Formula & System & Method & Remark & Gibbs energy change under standard-state conditions at 25 °C [kJ mol⁻¹] \\
\hline
the aqueous conversion of [Fe(C3H2O4)(H2O)4]⁺ (octahedral, sextet, ligand bound by 2 carboxyl O) to [Fe(C3H3O4)(OH)(H2O)3]⁺ (octahedral, sextet, ligand bound by 2 carboxyl O, protonated at carboxyl O) & balanced by liquid water; ligand, in any protonation state: malonate & ωB97M-V/SMD//B3LYP-D4 with no outer waters & not checked against measurements & 19.0 \\
aqueous conversion of [Zr(H3SiO4)(OH)3(H2O)2] (distorted octahedral, singlet, ligand bound by 1 O, protonated at O ×3) to [Zr(H3SiO4)(OH)3(H2O)3] (capped trigonal prismatic, singlet, ligand bound by 1 O, protonated at O ×3) & balanced by liquid water; ligand, in any protonation state: silicate & PBE0-D3(BJ)/SMD//B3LYP-D4 with no outer waters & not checked against measurements & 45.9 \\
aqueous conversion of [Bi(C2H8NO)(OH)(H2O)5]³⁺ (distorted pentagonal bipyramidal, singlet, ligand bound by 1 alcohol OH, protonated at amine N and coordinated alcohol O) to [Bi(C2H8NO)(OH)(H2O)4]³⁺ (pentagonal pyramidal, singlet, ligand bound by 1 alcohol OH, protonated at amine N and coordinated alcohol O) & balanced by liquid water; ligand, in any protonation state: ethanolamine & r²SCAN-D4/SMD//B3LYP-D4 with no outer waters & not checked against measurements & -3.4 \\
aqueous conversion of [Zn(CH2N5)(H2O)5]⁺ (octahedral, singlet, ligand bound by 1 ring N) to [Zn(CH2N5)(H2O)3]⁺ (tetrahedral, singlet, ligand bound by 1 ring N) & balanced by liquid water; ligand, in any protonation state: 5-aminotetrazolate & PBE0-D3(BJ)/SMD//B3LYP-D4 with no outer waters & not checked against measurements & 15.0 \\